| Compound | System | Functional | Remark | Result |
|---|---|---|---|---|
| α-cristobalite SiO2(101) with 4.9 single silanols per nm² | reaction O-Zr(C5H5)(NMe2)2* + H2 → O-ZrH(C5H5)(NMe2)* + HNMe2 (co-reactant's ligand exchange; following O-H* + ZrCp(NMe2)3 → O-Zr(C5H5)(NMe2)2* + HNMe2; the grafted Zr is bonded to one O of the surface), 1.63 nm² cell | rev-vdW-DF2//r2SCAN+rVV10 | not checked against measurements | adsorption energy before reaction (negative if bound) -0.09 eV; reaction energy (from the separated reactants to the separated products, at the best site found) 1.02 eV |
| clean Si(111)-2×2 with adatoms | reaction Si(SiH3)4(g) → Si(SiH3)3* + SiH3* (dissociative adsorption; Si(SiH3)3 goes to the Si adatom and SiH3 to the Si rest atom) at an adatom and the nearest rest atom (bare Si and bare Si), 1.54 nm² cell | rev-vdW-DF2//r2SCAN+rVV10 | not checked against measurements | adsorption energy before reaction (negative if bound) -0.64 eV; reaction energy (from the separated reactants to the product) -2.26 eV |
| otherwise H-saturated Ge(001)(2×1) | reaction Ga(C2H5)3(g) → Ga(C2H5)2* + C2H5* (dissociative adsorption) at the two atoms of one dimer (bare Ge and bare Ge), 2.56 nm² slab cell | rev-vdW-DF2//r2SCAN+rVV10 | not checked against measurements | adsorption energy before reaction (negative if bound) -0.82 eV; reaction energy (from the separated reactants to the product) -2.11 eV |
| chlorinated α-Al2O3(0001), with 5.1 terminal Cl and 5.1 bridging OH per nm² | reaction O-H* + AlMe2(OiPr) → O-AlMe(OiPr)* + CH4 (first ligand exchange), 1.37 nm² cell | ωB97M-V//r2SCAN+rVV10 | not checked against measurements | adsorption energy before reaction (negative if bound) -1.47 eV; reaction energy (from the separated reactants to the separated products) -2.48 eV; reaction energy (from the separated reactants to the separated products, at the best site found) -2.87 eV; reaction energy (from the separated reactants to the adsorbed products, before desorption) -2.58 eV; desorption energy of the gaseous product 0.10 eV |